Computed values

crystal	space group	case	functional	remark	result	observed
BaS	R3m	-	DD-RSH-CAM	-	calculated band gap 3.78 eV	BaS (rock salt, Fm-3m): band gap 3.78 eV (indirect)
ScRhCuAl	F-43m, #216	-	PET-OMAD-S (machine-learned potential)	-	shear modulus (Hill average) 43.27 GPa; Young's modulus (Hill average) 117.4 GPa; elastic constant C11 169.8 GPa; elastic constant C12 119.0 GPa; elastic constant C44 61.81 GPa; Poisson's ratio (Hill average) 0.356	-
TaNi2	Cmmm	on the lattice of TaRh2	DFT (PBEsol)	without LO-TO splitting	top optical phonon 153 cm⁻¹	-
NbNiSi	P63mc, #186	-	DFT (PBEsol)	-	calculated band gap 0.00 eV	-
Ca2CdZn2Te5	I-4m2, #119	-	DFT (PBEsol)	-	mean electron mass 0.15 electron masses	-
Sr2CoO2Cl2	I4/mmm, #139	-	r2SCAN+rVV10	-	net moment 0.39 μB per atom	-
YPdZnGe2	I-4m2, #119	using the YPdZnSi2 cell parameters	DFT (PBEsol)	-	resistivity times mean free path, ρλ (along c) 22.99 10⁻¹⁶ Ω m²	-
Mo2NbSb	P42/mmc, #131	-	DFT-LDA	-	energy of formation -0.10 eV per atom	-
Hf3ZrTi2Au3Cu3	Cmm2, #35	uniaxial [001] strain of +2.4%	r2SCAN meta-GGA	-	lowest optical phonon at the zone centre (negative if imaginary) 55.97 cm⁻¹	-
MgLaSc2Pt2	C2/m	-	MACE-MPA-0 (machine-learned potential)	-	volume 22.2 Å³ per atom	-
Hf4BN	Cmmm, #65	-	r2SCAN meta-GGA	-	volume 16.5 Å³ per atom	-
W2MoSiC4	P3m1, #156	-	r2SCAN meta-GGA	-	energy of formation 0.33 eV per atom	-